Simulation summary

- Ag5 Cu1 (Amm2, No. 38), Pt at the Cu position, 1-in-6 replacement: vdW-DF3-opt2 electronic DOS in a window of about ±0.4 eV centered on the Fermi energy 0.284 states/eV per atom
- Cu2 F4 O4 Pb1 Sr3 (Amm2, No. 38): DFT (r2SCAN) electronic DOS in a window of about ±0.4 eV centered on the Fermi energy 0.122 states/eV per atom, formation energy referenced to the I4/mmm phases of Sr2CuO2F2 and Pb2CuO2F2 -5.435 meV/atom
- Al1 Cr1 Mo1 V3 (I4/mmm, No. 139): DFT (r2SCAN) electronic DOS in a window of about ±0.4 eV centered on the Fermi energy 0.794 states/eV per atom, formation energy referenced to the P4/mmm phases of V3Cr2Al and V3Mo2Al 15.71 meV/atom
- Nb1 S7 Se1 W3 (Cm, No. 8), neutral native S interstitial, supercell of 24 atoms: rVV10 (remark: doubtful: the cells may differ in a second way, such as a distortion that only some of them made, so their differences needn't come from the stated change) electronic DOS in a window of about ±0.4 eV centered on the Fermi energy 0.257 states/eV per atom
- C4 Nb1 Ta2 Ti1 (P4mm, No. 99), Sc at the Ta position (site 1 of 2), 1-in-8 replacement: r2SCAN+SOC electronic DOS in a window of about ±0.4 eV centered on the Fermi energy 0.284 states/eV per atom
- Al2 As1 In4 N5 (Cm, No. 8), neutral missing N atom (next to 1 Al), supercell of 36 atoms: DFT (r2SCAN) electronic DOS in a window of about ±0.4 eV centered on the Fermi energy 0.134 states/eV per atom
- Nb1 Si2 Ta1 Y2 (P-4m2, No. 115), neutral native Y interstitial, supercell of 24 atoms: r2SCAN+D3(BJ)+SOC electronic DOS in a window of about ±0.4 eV centered on the Fermi energy 0.567 states/eV per atom
- Pt4 S1 Se5 Te2 (P1, No. 1), neutral antisite Se on the Pt sublattice (site 4 of 4), supercell of 24 atoms: rev-vdW-DF2 electronic DOS in a window of about ±0.4 eV centered on the Fermi energy 0.286 states/eV per atom